Calculated properties

r²SCAN+rVV10 on rescaled PBEsol geometries gives a surface step running in the [010] direction on the (100) facet with aluminum termination of nickel monoaluminide (Pm-3m) (stepped (201) surface, 5.7 Å terraces separated by unreconstructed monolayer-high steps, edge termination favored by PBEsol at the middle of the chemical potential range, least coordinated site Al with 8 neighbors, 0.5 Al atoms per period short of the bulk-plus-terrace count) (remark: this method missed its lab check; not converged with the slab's thickness or the k-mesh) a ledge energy per edge period with μ at the mean of its pure-element bounds of 105 meV, a step formation energy β per unit length (chemical potentials halfway between the elemental limits) of 36.6 meV/Å, a step formation energy per period in the Ni-rich limit (μ_Ni of pure Ni) of -240 meV and a step formation energy per period in the Al-rich limit (μ_Al of pure Al) of 449 meV.
LAK on r²SCAN geometries gives a Ga atom (bonded to 5 O; 3.75 Å from the defect) at an O vacancy holding one H (charge -1; as H on metal; the missing O was bonded to 1 In, 1 Ga and 1 Zn; nearest metals Ga at 1.7 Å, In at 2.1 Å, Zn at 2.5 Å, Ga at 2.9 Å and Ga at 3.1 Å) in amorphous In-Ga-Zn oxide (In:Ga:Zn = 1:2:1) (remark: such values missed their lab check; a learned potential made the glass; it may ionize in a larger cell; metals trap two of the electrons, and in HSE06 such forms are almost never as stable as charge +1) a C_Q(⁷¹Ga) of 7.2 MHz.
r²SCAN-D4//ωB97X-D3(BJ) predicts that the gas-phase dissociative ionization e⁻ + Zr(iPr)Cl3 → Zr(iPr)Cl2⁺ + Cl + 2 e⁻ (remark: not checked against measurements) has a reaction threshold energy from thermochemistry at 0 K of 11.60 eV.
transition-state theory on r²SCAN+rVV10 gives the reaction SiH4(g) + Cl* → H* + SiH3Cl(g) (exchange with a surface group; the two bonds swap partners) at a surface Si atom on Cl-covered Si(001)-2×1, strained by −1.5% in its plane (2.29 nm² cell) (remark: not checked against measurements) a log10(rate/s⁻¹) per free site from the gas at 1 Torr, 400 °C of -8.8, a log10(rate/s⁻¹) per free site from the gas at 1 Torr, 600 °C of -6.0, a log10(rate/s⁻¹) per free site from the gas at 1 Torr, 800 °C of -4.3 and a log10(rate/s⁻¹) per free site from the gas at 1 Torr, 1000 °C of -3.0.
B2GP-PLYP-D3(BJ)//ωB97X-D3(BJ) predicts that gaseous Zr(SH)⁺ (triplet, cation of: (sulfanyl)zirconium) (remark: the singlet is spin-contaminated, so the true gap is probably about twice this) has a relative electronic energy of the singlet (triplet = 0) of 0.21 eV.
r²SCAN+rVV10 gives GeH4 adsorbed on Mo(110), with half a layer of O in threefold hollows (2×1) (coverage 0.89 per nm², intact) (remark: at best metastable, as a reacted form is lower in r2SCAN+rVV10) a shortest H(adsorbate)-Mo(surface) bond length of 1.98 Å and a maximum adsorption-induced Ge–H bond length change of 0.097 Å.
DFT-PBEsol predicts that perovskite SrTiO3 with 1 Ti replaced by Si in a supercell of 4 formula units (P4/m, stress-free) (remark: not checked against measurements) has a lowest optical phonon frequency at q = 0 (20-atom cell, no non-analytic correction) of 93 cm-1 and a frequency of the highest zone-center optical mode (20 atoms per cell, no LO/TO splitting) of 846 cm-1.
r²SCAN+rVV10//rev-vdW-DF2 predicts that the reaction cyclo[CH(SiCl)CHCHCHCH]* → cyclo[CH(Si)CHCHCHCH]* + Cl* on Si-terminated hexagonal MoSi2(10-11) (remark: the same calculation in rev-vdW-DF2 missed its lab check) has an intrinsic activation energy of the surface step, from the adsorbed reactant of 0.36 eV.
HSE06-D3(BJ)//r²SCAN+rVV10 gives tricarbonyl(trimethylenemethane)ruthenium adsorbed on a full inhibitor layer of (dimethylamino)trimethylsilane (bound by SiMe3(NMe2) + H* → SiC3H9* + C2H7N; 2.5 per nm²) on a-Si2N2O with NH2, OH and NH surface densities of 1.7, 3.4 and 3.4 nm⁻² (surface cell area 1.18 nm²) (remark: not checked against measurements; one patch of a glass that a learned potential made; the slab has a lower form) an adsorption energy for molecular (undissociated) adsorption, negative if favorable of -0.46 eV.
r²SCAN+rVV10 predicts that W-doped m-Hf0.5Zr0.5O2 (space group P21/c), 12.5% W and 6.25% charge-compensating vacancies on the cation sites (stress-free, Zr14Hf12W4O64 SQS supercell, one configuration) has an effective coordination number of W of 4.9, a mean bond length of tungsten atoms of 1.898 Å, an effective coordination number of Hf of 6.6, a mean bond length of hafnium atoms of 2.120 Å, an effective coordination number of Zr of 6.6 and a mean bond length of zirconium atoms of 2.129 Å.
PBE0-D3(BJ)//ωB97X-D3(BJ) gives the electron-induced cleavage of a free SiCl3(SH) molecule into neutral SiCl3, the SH⁺ fragment ion and 2 outgoing electrons (remark: not checked against measurements) a reaction threshold energy from thermochemistry at 0 K of 14.06 eV.
PBE0-D3(BJ)//ωB97X-D3(BJ) predicts that gaseous NiH(acac) (name: (acetylacetonato)hydridonickel) (remark: not checked against measurements) has an IE_v of 8.63 eV, an ionization energy (adiabatic) of 8.25 eV, an EA_vert of 0.71 eV, an EA (adiabatic) of 1.17 eV and a vertical detachment energy of the anion of 1.45 eV.
ωB97X-D3(BJ) gives the gas-phase abstraction Ir(MeCp)(cod) + OH → Ir(cyclo[C(CH2)CHCHCHCH])(cod) + H2O (cod: 1,5-cyclooctadiene) a Hirshfeld charge of Ir in the first product of 0.20 e, a length of the newly formed O–H bond in the second product of 0.96 Å, a Mayer bond order of the new O-H bond in the second product of 1.00 and a q_Hirshfeld(O) in product 2 of -0.33 e.
r²SCAN+rVV10 predicts that HfCl4 on the chlorinated monoclinic HfO2 (-111) surface (Cl: 2.3 terminal, 6.9 bridging per nm²) (0.76 intact molecules per nm²) has an E_def(surface) of 0.06 eV, an adsorbate strain energy (distortion/interaction analysis) of 0.28 eV, an interaction term of the adsorption energy, with adsorbate and surface in their deformed geometries of -0.89 eV, a nonlocal dispersion component of E_ads of -0.36 eV, a zero-point energy change upon adsorption (ΔZPE) of 0.01 eV and a highest-frequency harmonic mode of the adsorbate of 386 cm-1.
binary-encounter-Bethe (BEB) theory on Hartree-Fock orbitals with an ωB97M-V threshold gives gaseous MoOCl(OH) (name: chloro(hydroxo)oxomolybdenum) (remark: not checked against measurements; Hartree-Fock's electronic state may differ from DFT's) an electron-impact ionization rate constant (Maxwellian EEDF, Te = 2 eV) of 1.7e-16 m³/s, an electron-impact ionization rate constant (Maxwellian EEDF, Te = 3 eV) of 1.5e-15 m³/s, an electron-impact ionization rate constant (Maxwellian EEDF, Te = 5 eV) of 1.1e-14 m³/s and an electron-impact ionization rate constant (Maxwellian EEDF, Te = 10 eV) of 6.2e-14 m³/s.
DFT-r2SCAN gives a periodically ordered alloy containing 1 B_Al per 8 Al lattice sites in aluminium nitride (P63mc) (wurtzite phase, neutral Al7BN8 cell with P3m1 symmetry, under uniaxial tensile stress in the [0001] direction) (remark: past the peak, where the crystal may have given way) a B-N bond length (most elongated bond of this type) under a tensile strain of 9.1% of 2.276 Å.
rev-vdW-DF2//r²SCAN+rVV10 predicts that the ligand transfer F* + SiCl4 → Cl* + SiFCl3, which hands Cl to a top Al atom (originally bonded to 3 O and 3 F; already with 1 Cl in place of as many F) on fluorine-passivated α-Al2O3(0001) with 15.3 fluorine atoms per nm² (1.37 nm² supercell) (remark: not checked against measurements; a surface atom is also pulled from its site; the product has a lower form) has a ΔE_rxn (separated reactants → separated products) of 1.64 eV and an E_des of the gaseous product of 0.34 eV.
transition-state theory on rev-vdW-DF2//r²SCAN+rVV10 predicts that the reaction Hf(MeCp)2Me(OMe) → Hf(MeCp)2(OMe)* + Me* (Hf(MeCp)2Me(OMe) = methoxo(methyl)bis(methylcyclopentadienyl)hafnium) at a full inhibitor layer of 3-hexyne (bound by hexyne → C6H9* + ½ H2; 2.7 per nm²) on Cu(111) (clean surface) (lateral cell area 1.48 nm², under 10 Pa of gas) (remark: not checked against measurements; an unconfirmed saddle; the inhibitors move aside, over an unknown barrier; with estimated vibrations) has an Ea(from adsorbed state, 250 °C) in the Arrhenius rate law of 2.67 eV, a base-10 logarithm of the unimolecular rate constant from the adsorbed state in s⁻¹ at 250 °C of -14.2 and a log10 of the reactive uptake coefficient at 250 °C of -28.6.
PBEsol + Boltzmann transport with a constant relaxation time predicts that CaNi4B (P6/mmm) (r2SCAN structure) (remark: the same calculation in r2SCAN missed its lab check on Hall coefficients for a constant mean free path) has a weak-field ordinary Hall coefficient at 295 K with the magnetic field along the a axis of -3.23 ×10⁻¹⁰ m³/C, a weak-field ordinary Hall constant at 295 K for a c-axis field (positive if hole-like) of 1.03 ×10⁻¹⁰ m³/C and a low-field ordinary Hall constant at 295 K, averaged over field directions (positive if hole-like) of -1.81 ×10⁻¹⁰ m³/C.
HSE06 on r²SCAN+rVV10 geometries gives antipolar orthorhombic (Pbca) Hf0.5Zr0.5O2 with La on 6.25% of the cation sites and compensating vacancies on 1.56% of the O sites (clamped to the polar phase's (111) plane at 0% biaxial strain, in its own lowest orientation, one quasi-random Hf15Zr15La2O63 cell) (remark: not checked against measurements) a calculated bandgap (counting any defect levels) of 5.2 eV.
r²SCAN+rVV10//rev-vdW-DF2 predicts that the reaction SiC* → C* + Si* on Al-terminated RuAl(100) (remark: not checked against measurements) has a reaction energy with each species adsorbed separately of 0.53 eV.
DFT-r2SCAN predicts that an In atom (bonded to 5 O; 3.78 Å from the defect) at an O vacancy (charge 0; the missing O was bonded to 1 In and 2 Zn; nearest metals Zn at 1.9 Å, In at 1.9 Å, Zn at 2.3 Å, Ga at 2.8 Å and Ga at 3.0 Å) in a-InGaZnO4 (remark: not checked against measurements; a learned potential made the glass; with the core hole its sign may differ) has a ΔEB(In 1s, initial state) with respect to the pristine-film In average of 0.25 eV and an initial-state In 1s core-level binding energy shift relative to the same atom in the defect-free structure of 0.18 eV.
DD-RSH-CAM gives Sb on Ti's site in tetragonal BaTiO3 (P4mm) (remark: the perfect host is probably unstable at 0 K; this method missed its lab check on levels) an emission bandwidth at 300 K for hole capture by a center of charge 0 of 0.72 eV.
r²SCAN ΔSCF on r²SCAN+rVV10 geometries predicts that a C atom (bonded to 3 H and C; C-C 1.52 Å; one of 2 alike) of gaseous (di-sec-butylamino)silane (SiH3(NsBu2)) (in the isolated-molecule limit) has a C 1s XPS binding energy on the vacuum scale with single-line experimental calibration of 290.30 eV, a C 1s XPS peak shift in binding energy, referenced to C with 4 bonded H neighbours in CH4 vapour of -0.54 eV, a C 1s CLS in the initial-state approximation, relative to C bonded to 4 H in an isolated CH4 molecule of 0.20 eV and a screening contribution to the C 1s binding energy shift with respect to C bound to 4 H atoms in gaseous CH4 of -0.74 eV.
PBE0-D3(BJ)//ωB97X-D3(BJ) gives the reactant complex of the gas-phase reaction HfCpCl3 + cyclo[NHSiH2NHSiH2] → Hf(cyclo[NSiH2NHSiH2])CpCl2 + HCl (singlet; second reactant: a molecular model of a silazane ring of two Si; surface modeled: silicon nitride) (remark: not checked against measurements; a structure keeps a stray imaginary mode) a relative enthalpy at 298 K (vs. separated reactants) of -60.1 kJ mol⁻¹.
transition-state theory on optB88-vdW//r²SCAN+rVV10 gives the reaction [C4H10O3P]* + Mo(cht)(CO)3 → [C4H10O3P]Mo(cht)(CO)2* + CO (Mo(cht)(CO)3 = tricarbonyl(cycloheptatriene)molybdenum) at a full inhibitor layer of butylphosphonic acid (bound by BuPO3H2 → PC4H10O3* + ½ H2; 5.6 per nm²) on clean TiN (100) facet (lateral cell area 1.78 nm², under 10 Pa of gas) (remark: not checked against measurements; a structure isn't fully relaxed; from a constrained structure, not a true saddle; with estimated vibrations) a base-10 logarithm of the unimolecular rate constant from the adsorbed state in s⁻¹ at 250 °C of -80.8.
DFT-HSE06 gives hydrogen interstitial near the interface of nitrided SiO2 on polar 4H-SiC surfaces (defect 3.5 Å deep in amorphous SiO2 from interface no. 1, nitridated SiO2 on the Si face of (0001) 4H-SiC, bonding to 1 O at net charge +1 and 1 Si at -1) (remark: one site in one model; its depth differs with its charge; this method missed its lab check) a Fermi level above the 4H-SiC VBM at which charge states +1 and -1 have equal formation energy of 2.33 eV, an EC − ε(+1/-1) of 4H-SiC of 0.81 eV, a thermodynamic transition level ε(+1/-1) relative to the valence band maximum of amorphous SiO2 of 4.86 eV and a conduction band minimum of amorphous SiO2 minus the (+1/-1) charge transition level of 2.62 eV.
ωB97X-D3(BJ) gives gaseous CH2FBr (name: bromofluoromethane) a Hirshfeld charge q(C) of 0.03 e, a Hirshfeld (stockholder) charge of each H atom of 0.06 e, a Hirshfeld charge q(F) of -0.10 e and a Hirshfeld charge q(Br) of -0.05 e.
r²SCAN with HSE06 band edges gives the point defect Bi(Ga) in β-gallia (4i site, CN = 6 (O), d_avg = 2.00 Å, each μ equal to that of the pure element) (remark: not checked against measurements) a midgap formation energy of 3.75 eV and a most stable charge state with the Fermi level at midgap of 1 e.
optB88-vdW on rev-vdW-DF2 geometries gives an ordered monolayer of the amine C12H27N (R-NH2 → RNH2*, R = dodecyl) on bare Cu2O(111) (remark: not checked against measurements; a non-stoichiometric surface may be more stable; a small difference, which magnifies errors; at one density or more, not every molecule is bonded to the surface; at one density or more, includes a rearrangement of the surface) a ΔE_rxn per additional molecule for a coverage change from 3.23 to 4.84 nm⁻² (exothermic if negative) of -2.0 eV.
ωB97M-V//ωB97X-D3(BJ) predicts that gaseous VBr2 (name: vanadium dibromide) has an energy of the optimised cation relative to the vertically ionised molecule of -0.35 eV and an E(anion//anion) − E(anion//neutral) of -0.17 eV.
PBE0-D3(BJ)//ωB97X-D3(BJ) gives the gas-phase dissociative ionization e⁻ + MgMeCl → MgCl + CH3⁺ + 2 e⁻ (remark: not checked against measurements) a reaction threshold energy from thermochemistry at 0 K of 12.57 eV.